PbSi2N4 (Pm); PET-MAD-S 1.6 (machine-learned potential); Voigt–Reuss–Hill shear modulus: 72.06 GPa; E_VRH: 186.6 GPa; frequency of the highest optical mode at Γ in the computed cell: 1008 cm⁻¹